Computed values

compound & space group & system & functional & remark & initial-state C 1s binding-energy shift from the perfect crystal (one atom 2.6 Å from the defect's centre, the 2nd highest in value of 4 sorts there) [eV] & initial-state C 1s binding-energy shift from the perfect crystal (mean over 2 atoms 2.6 Å from the defect's centre, the highest in value of 4 sorts there) [eV] & initial-state C 1s binding-energy shift from the perfect crystal (mean over 2 atoms 2.7 Å from the defect's centre) [eV] & initial-state C 1s binding-energy shift from the perfect crystal (one atom 2.9 Å from the defect's centre, the lower in value of 2 sorts there) [eV] & initial-state C 1s binding-energy shift from the perfect crystal (mean over 2 atoms 2.9 Å from the defect's centre, the higher in value of 2 sorts there) [eV] & initial-state C 1s binding-energy shift from the perfect crystal (one atom 3.0 Å from the defect's centre) [eV] \\
\hline
C & Fd-3m & Mg on C's site next to interstitial H, charge -1 & r2SCAN & such values missed their lab check & -0.68 & -0.48 & -1.06 & -0.72 & -0.28 & -0.25 \\